Calculated properties

[r2SCAN] Fe3Ir4 (I4/mmm), (103) surface: surface energy σ = 2.70 J/m^2
[Boltzmann equation in r2SCAN, with Mg's mass set to 91.2] tetragonal magnesium zirconium nitride MgZrN2 (I4_1/amd), temperature: 300, mass of: Mg, mass: 91.2: relative coherence contribution to the lattice thermal conductivity at 300 K (BTE, r2SCAN, one element's mass changed) = 3.54 %, 4-phonon to total scattering rate ratio τ_4ph⁻¹/τ_tot⁻¹ for heat-carrying modes with one element's mass rescaled (phonon BTE, r2SCAN, 300 K) = 11.6 %, mean free path above which phonons carry half of the heat at 300 K (Boltzmann transport equation, r²SCAN, altered mass for one element) = 43.7 nm, BTE-calculated LTC along the a axis at 300 K using r2SCAN with one element assigned a different mass = 11.32 W/mK, κ_L along b at 300 K (r2SCAN, phonon BTE, modified mass for one element) = 11.32 W/mK, phonon thermal conductivity in the c direction at 300 K from the BTE with r2SCAN force constants and one element assigned a different mass = 8.31 W/mK